compound & case & functional & remark & ICOHP averaged over the bonds from added F to its Al neighbours (2 bonded, one or more over 0.6 Å higher than the F) [eV] & average order of the F–Al bonds as given by ICOBI for introduced fluorine (coordinated by 2 Al, at least one exceeding its height by more than 0.6 Å) \\
\hline
AlN(0001), with three F for every four top Al atoms, after replacing 6.0 N per nm² by 3 F each & lateral cell area of 1.00 nm² & r2SCAN+rVV10 & a rebuilt layer, which a real surface needn't reach; from a provisional projection; the polar slab has an unscreened field & -5.13 & 0.37 \\